{"compound": "Cd5Pb3Te8", "space_group": "Cm", "method": "PBE+D3(BJ)", "remark": "doubtful: it includes the strain energy of another functional's geometry", "formation energy from the elements [eV per atom]": -0.27}
{"compound": "GeSnS₃Se", "space_group": "P3m1", "method": "PBE+D3(BJ)", "formation energy from the elements [eV per atom]": -0.34}
{"compound": "TlLi₂CuS₂", "space_group": "P6̄m2", "method": "PET-OMAD-S (machine-learned potential)", "formation energy from the elements [eV per atom]": -0.30}
{"compound": "MgPb₂S₂Se", "space_group": "Immm", "method": "PET-MAD-S 1.6 (machine-learned potential)", "formation energy from the elements [eV per atom]": -0.95}
{"compound": "Mg₆GaSb", "space_group": "Pmm2", "method": "DFT (PBEsol)", "formation energy from the elements [eV per atom]": -0.09}
{"compound": "Nb₄SbAsP₂", "space_group": "Pc", "method": "DFT (PBE)", "remark": "doubtful: it includes the strain energy of another functional's geometry", "formation energy from the elements [eV per atom]": -0.67}
{"compound": "Sr₂NiTeO₆", "space_group": "P4/mbm", "method": "DFT (PBE)", "formation energy from the elements [eV per atom]": -1.74}
{"compound": "PdSeS", "space_group": "Pca21", "method": "DFT (PBEsol)", "remark": "doubtful: it includes the strain energy of another functional's geometry", "formation energy from the elements [eV per atom]": -0.27}
{"compound": "Nb2Mo2Ge3Si5", "space_group": "Amm2", "method": "SCAN", "remark": "doubtful: it includes the strain energy of another functional's geometry", "formation energy from the elements [eV per atom]": -0.34}
{"compound": "TaSiC₂", "space_group": "Pmm2", "method": "DFT-LDA", "formation energy from the elements [eV per atom]": 0.44}
{"compound": "Sn₃TeSSe₄", "space_group": "Cm", "method": "r2SCAN meta-GGA", "remark": "doubtful: it includes the strain energy of another functional's geometry", "formation energy from the elements [eV per atom]": -0.38}
{"compound": "Ga₄NPAs₂", "space_group": "Pmm2", "method": "PBE+D3(BJ)", "formation energy from the elements [eV per atom]": 0.27}
{"compound": "In₂Al₂N₃P", "space_group": "Pmm2", "method": "DFT-LDA", "formation energy from the elements [eV per atom]": -0.64}
{"compound": "ZrNbMo₂", "space_group": "P2/m", "method": "PET-MAD-S 1.6 (machine-learned potential)", "formation energy from the elements [eV per atom]": 0.05}
{"compound": "LaZn₃Si₂", "space_group": "P6/mmm", "system": "relaxed from P63/m", "method": "DFT (PBEsol)", "formation energy from the elements [eV per atom]": -0.21}
{"compound": "TiGeSi₂O₈", "space_group": "Imm2", "method": "WC", "remark": "doubtful: it includes the strain energy of another functional's geometry", "formation energy from the elements [eV per atom]": -2.51}
{"compound": "ScMnSe3", "space_group": "C2/m", "method": "rev-vdW-DF2", "formation energy from the elements [eV per atom]": -0.82}
{"compound": "CsZnMnF₆", "space_group": "Imma", "method": "PBE+U", "formation energy from the elements [eV per atom]": -2.85}
{"compound": "Pb₂TiFeO₆", "space_group": "P4/mmm", "method": "r2SCAN+rVV10", "formation energy from the elements [eV per atom]": -1.99}
{"compound": "TaMoC₂", "space_group": "P6̄m2", "method": "DFT (PBEsol)", "formation energy from the elements [eV per atom]": -0.20}
{"compound": "PbGe2SiO8", "space_group": "C2", "method": "DFT (PBEsol)", "formation energy from the elements [eV per atom]": -1.65}
{"compound": "Cd₃SSe₂", "space_group": "P3̄m1", "method": "PET-MAD-S 1.6 (machine-learned potential)", "formation energy from the elements [eV per atom]": -0.68}
{"compound": "PbCuTe₂", "space_group": "P4/mmm", "method": "DFT (PBEsol)", "formation energy from the elements [eV per atom]": 0.08}
{"compound": "HgCl", "space_group": "I4/mmm", "method": "DFT-LDA", "formation energy from the elements [eV per atom]": -0.65, "experiment": "formation enthalpy -265.22 kJ/mol for Hg2Cl2 (298 K)"}